Simulation summary

Calculations on As_Te (next to 3 Cu and 1 Ga) in CuGaTe2 (P3m1) (1/18 substitution) with GGA-PBEsol (remark: doubtful: the average over energy may be far from the value at the Fermi level itself, and can even change the other way) yield a DOS near E_F (about ±0.4 eV) of 0.237 states/eV per atom.
Calculations on V_O^{×} (next to 1 Mn, 1 Sb and 1 Sn) in MnSnSb2O8 (Cmmm) (cell size N_atoms = 24) with r²SCAN (remark: not the ground state) yield a DOS near E_F (about ±0.4 eV) of 0.126 states/eV per atom, a spin polarization around the Fermi energy of 52.86 %, a net spin magnetisation per cell of 9.687 μB and a largest atomic spin magnetic moment of 4.189 μB.
Calculations on Be_Si in TaSi2 (P3_212) (1/18 substitution) with GGA-PBEsol yield a DOS near E_F (about ±0.4 eV) of 0.279 states/eV per atom.
With TPSS, we obtain for Co_Rh in V6RhPt (Pm-3) (1/4 substitution) a DOS near E_F (about ±0.4 eV) of 1.154 states/eV per atom.
Calculations on neutral vanadium on the Si site (site 6 of 6) in V2Co3NiSi6 (R3m) (cell size N_atoms = 36) with HSE06 yield a DOS near E_F (about ±0.4 eV) of 0.336 states/eV per atom.
Calculations on Ba4Ni (Fdd2) with r²SCAN yield a DOS near E_F (about ±0.4 eV) of 0.938 states/eV per atom.
With HSE12, we obtain for As_Al (11-fold site) in δ-Al3Ni2 (P-3m1) (1/18 substitution) a DOS near E_F (about ±0.4 eV) of 0.182 states/eV per atom.
Calculations on V_La^{×} (8-fold site) in La3Au8Al3 (P-1) (cell size N_atoms = 28) with GGA-PBEsol yield a DOS near E_F (about ±0.4 eV) of 0.499 states/eV per atom.
Calculations on Mn2AuN (R-3m) with GGA-PBEsol yield a DOS near E_F (about ±0.4 eV) of 0.601 states/eV per atom, a spin polarization around the Fermi energy of -38.75 % and a largest atomic spin magnetic moment of 2.098 μB.
Calculations on Eu_Ca in SrCa2Mg9 (R-3m) (1/8 substitution) with GGA-PBEsol yield a DOS near E_F (about ±0.4 eV) of 0.743 states/eV per atom, a spin polarization around the Fermi energy of 15.43 %, a net spin magnetisation per cell of 7.486 μB and a largest atomic spin magnetic moment of 6.987 μB.
Calculations on Ir4NiPd4 (Imm2) with r²SCAN yield a DOS near E_F (about ±0.4 eV) of 1.388 states/eV per atom and an E_mix (ref. Ir4Ni5 and Ir4Pd5, both I4/mmm) of 16.33 meV/atom.
Calculations on Pt_Pd in VPd12 (Im-3) (4.17% Pt doping) with r²SCAN yield a DOS near E_F (about ±0.4 eV) of 1.192 states/eV per atom.
Calculations on Zn_Hf^{×} in HfTiIr2Co2Zn2 (P-4m2) (cell size N_atoms = 32) with r²SCAN (remark: doubtful: the average over energy may be far from the value at the Fermi level itself, and can even change the other way) yield a DOS near E_F (about ±0.4 eV) of 0.304 states/eV per atom.
With LDA, we obtain for CuTiGe (P63mc) a DOS near E_F (about ±0.4 eV) of 0.550 states/eV per atom.
Calculations on Ca5Ga2Al (Fmmm) with r²SCAN-L yield a DOS near E_F (about ±0.4 eV) of 0.798 states/eV per atom.
Calculations on Cu2ZnAl2 (P2/c) with SOGGA yield a DOS near E_F (about ±0.4 eV) of 0.234 states/eV per atom.
With r²SCAN-L, we obtain for La2IrPd3Ga4 (P-4m2) a DOS near E_F (about ±0.4 eV) of 0.643 states/eV per atom.
With LDA, we obtain for Au2Cu2Sn (I4mm) a DOS near E_F (about ±0.4 eV) of 0.295 states/eV per atom.
Calculations on Y3TiGa12 (P4/mmm) with LDA yield a DOS near E_F (about ±0.4 eV) of 0.424 states/eV per atom.
Calculations on V_La^{×} in La3CoAl3Sn2 (P31m) (cell size N_atoms = 27) with LDA yield a DOS near E_F (about ±0.4 eV) of 0.573 states/eV per atom.
With HSE06, we obtain for Au substituting for Al in Ta4AlC3 (P63/mmc) (16.7% Au) a DOS near E_F (about ±0.4 eV) of 0.212 states/eV per atom.
Calculations on Cu_Ir^{×} in IrAgCu6 (P4/mmm) (cell size N_atoms = 32) with TM yield a DOS near E_F (about ±0.4 eV) of 0.503 states/eV per atom.
Calculations on S_O (site 4 of 4) in MgTi2O4 (R3m) (1/16 substitution) with HSE06 (remark: doubtful: the cells may differ in a second way, such as a distortion that only some of them made, so their differences needn't come from the stated change) yield a DOS near E_F (about ±0.4 eV) of 0.141 states/eV per atom.
With HSE06, we obtain for Be_Pd in PdIn (Pm-3m) (1/16 substitution) a DOS near E_F (about ±0.4 eV) of 0.269 states/eV per atom.
Calculations on Mg2La3Au3Sn (Amm2) with HSE06 yield a DOS near E_F (about ±0.4 eV) of 0.518 states/eV per atom.
With vdW-DF2, we obtain for V_Pd^{×} in FeCoPdNi (P4mm) (cell size N_atoms = 32) a DOS near E_F (about ±0.4 eV) of 1.161 states/eV per atom, a spin polarization around the Fermi energy of -66.29 %, a net spin magnetisation per cell of 42.61 μB and a largest atomic spin magnetic moment of 2.668 μB.
Calculations on Ni_Ru in Ru2B3 (P6_3/mmc) (1/16 substitution) with BEEF-vdW yield a DOS near E_F (about ±0.4 eV) of 0.249 states/eV per atom.
Calculations on Nb substituting for Hf (site 1 of 3) in Hf3VN4 (R-3m) (5.56% Nb) with r²SCAN yield a DOS near E_F (about ±0.4 eV) of 0.397 states/eV per atom.
With HSE06+D3(BJ), we obtain for Ga_Zn in Cu2ZnSnO4 (Pmm2) (1/4 substitution) (remark: doubtful: the run may have ended in a false, metastable or unconverged electronic or spin state) a DOS near E_F (about ±0.4 eV) of 0.064 states/eV per atom and a spin polarization around the Fermi energy of -91.06 %.
With HSE06, we obtain for V_Cu^{×} in NiAgCu2 (P4/mmm) (cell size N_atoms = 32) a DOS near E_F (about ±0.4 eV) of 0.320 states/eV per atom.
With optPBE-vdW, we obtain for Nb6FeSn (Pm-3) a DOS near E_F (about ±0.4 eV) of 1.086 states/eV per atom.
Calculations on Hf3Co2Li3 (P-62m) with OFR2 yield a DOS near E_F (about ±0.4 eV) of 0.724 states/eV per atom.